First-principles data

With r²SCAN with HSE06 band edges, we obtain for O vacancy in Bi2WO6 (Aea2) (site 8b at 0.23 0.25 0.71) (remark: further charges may be stable; By its imaginary polar vibration the perfect crystal would distort at 0 K, and these numbers are for the undistorted form) an emission width at 300 K (hole capture at charge 0) of 0.56 eV.
Calculations on a fluorine-for-oxygen substitution (F$_{O}$) in Ca$_2$VO$_4$Cl (Pbcm) (site 8e at 0.21 0.57 0.03) with r²SCAN with HSE06 band edges yield an emission width at 300 K (hole capture at charge 0) of 0.73 eV.
Calculations on a silicon-for-arsenic substitution (SiAs) in Zn$_4$O(AsO$_4$)$_2$ (P2$_1$/c) (site 4e at 0.0 0.52 0.21) with r²SCAN with HSE06 band edges (remark: further charges may be stable) yield an emission width at 300 K (electron capture at charge 0) of 0.72 eV.
With HSE06 hybrid DFT, we obtain for Be on C's site in 4H-SiC (P63mc) (site 2a at 0 0 0.19) (remark: further charges may be stable) an emission width at 300 K (hole capture at charge -1) of 0.45 eV.